## RuPd3Ge4 [Pm]
DFT-LDA results
electronic DOS in a window of about ±0.4 eV centered on the Fermi energy: 0.349 states/eV per atom

## NiPd₂CoMn₄ [I4/mmm]
HISS results
magnetic moment: 2.39 μB per atom

## InPdPtZr [F-43m], (110) face, slab thickness = 6.9 Å
r2SCAN meta-GGA results
mean nearest-neighbour (NN) spacing: 2.756 Å
film thickness (nucleus to nucleus): 4.901 Å
shortest interatomic distance: 2.704 Å

## Mn₂MgF₆ [R-3], (0001) face, slab thickness = 20.3 Å
TM results
remark: doubtful: the cell's symmetry or starting geometry may have kept it from a lower structure
theoretical E_g: 1.88 eV

## Ga₂InZr₂ [P4/mbm], aluminum substitutional on gallium, 1 in every 12 substituted
r2SCAN+SOC results
remark: doubtful: it includes the strain energy of another functional's geometry
substitutional energy: 0.34 eV

## InPd₆Fe [P4/mmm], ruthenium substitutional on iron, 1 in every 4 substituted
DFT (PBEsol) results
substitutional energy: 0.95 eV

## Ga₂Co₃V [P4/mmm], (110) face, slab thickness = 7.6 Å
HSE06 hybrid DFT results
electronic DOS in a window of about ±0.2 eV centered on the Fermi energy: 0.407 states/eV per atom

## delta-tungsten mononitride [P-6m2], boron substitutional on nitrogen, doped with 12.5% boron
LAK results
electronic DOS in a window of about ±0.4 eV centered on the Fermi energy: 0.447 states/eV per atom

## Al₄NiCo₁₅Sc₄ [R3m]
HSE06 hybrid DFT results
electronic DOS in a window of about ±0.4 eV centered on the Fermi energy: 0.331 states/eV per atom
spin polarisation near the Fermi level: -1.84 %
maximum site-projected spin moment: 1.990 μB

## La₃Ba [R-3m], (11-20) face, slab thickness = 11.2 Å
HSE06 hybrid DFT results
workfunction: 2.56 eV

## BSi₂As [I-42d], (110) face, slab thickness = 5.4 Å
DFT (PBEsol) results
workfunction: 4.59 eV

## VTi₃C₃ [Cmcm], neutral titanium self-interstitial, supercell of 28 atoms
r2SCAN meta-GGA results
maximum change in position of a host atom: 0.628 Å